reaction Ru(C6H6)(chd)* → Ru(C6H6)* + chd* on Ru(10-15) precovered with 5.9 NH per nm², 1.69 nm² cell, chd: 1,3-cyclohexadiene by RPBE//rev-vdW-DF2 (remark: the barrier may be far too high, as the path may not begin at the reactant's lowest pose; the layer rearranges into a higher form than its reference, and a lower one may exist; the search may have missed a lower arrangement of the layer; DFT didn't follow the whole path; it binds differently on the clean surface) => energy of the transition state less that on the clean surface, both relative to the gas 2.64 eV